a-InGaZnO₄ at a low density of 5.53 g/cm³, In atom (bonded to 6 O at 2.06 to 2.40 Å), sample 6, generated by quenching, no defect introduced
functional: r²SCAN with semicore states
remark: such values missed their lab check, which had only other elements; a learned potential made the glass
quadrupole coupling C_Q of ¹¹⁵In: 226 MHz

a-In₂O₃, In atom (neighbours O at 2.13, 2.13, 2.13, 2.15 and 2.21 Å; nearest metal In at 3.16 Å; 2.47 Å from the defect) at an O vacancy (charge +2; the missing O was bonded to 3 In; nearest metals In at 2.5 Å, In at 2.9 Å, In at 3.2 Å, In at 3.6 Å and In at 3.8 Å)
functional: DFT-r2SCAN
remark: such values missed their lab check, which had only other elements; a learned potential made the glass; includes a lasting rearrangement of the glass
quadrupole coupling C_Q of ¹¹⁵In: 281 MHz
field-gradient asymmetry η: 0.35